Simulation summary

crystal, symmetry, functional, remark, enthalpy of formation [eV atom⁻¹]
MoPtSe₄, "P-6m2, #187", DFT (LDA), doubtful: it includes the strain energy of another functional's geometry, -0.30
Hf₂SSe₂Te, "Cm, #8", PBE+D3(BJ), -, -1.29